Calculated properties

| Crystal | Symmetry | Method | ΔE_f [eV atom⁻¹] |
|---|---|---|---|
| Sc₆AsSe₃S₂ | C2/m | r²SCAN | -1.90 |
| CsLuZnSe₃ | Cmcm | r²SCAN+rVV10 | -1.62 |
| ZrNi₃Si₂ | P6/mmm | r²SCAN | -0.69 |
| CaPdCuAl | R3m | r²SCAN | -0.54 |
| CePt₄B | P6/mmm | r²SCAN | -0.85 |
| RbK₂AlF₆ | P2₁/c | r²SCAN | -3.41 |
| ZrCo₄Rh | F-43m | r²SCAN | -0.25 |
| ScRu₆Al₅ | Immm | r²SCAN | -0.68 |
| LiNdSn2 | Cmcm | r²SCAN | -0.64 |
| CsPaS3 | Pm-3m | r²SCAN+rVV10 | -1.85 |
| Ba₂CaZn₆ | P6/mmm | r²SCAN | -0.21 |
| Mg₂NiRhGe₂ | Ibam | r²SCAN | -0.44 |
| CePr3Pm2N6 | C2/m | r²SCAN | -1.61 |
| AgRhSe₂ | C2/m | r²SCAN | -0.35 |
| Nb₄Ni₅Sn₅ | I-4 | r²SCAN | -0.30 |
| Ba₆Sb₃O₂ | I4/mmm | r²SCAN+rVV10 | -1.84 |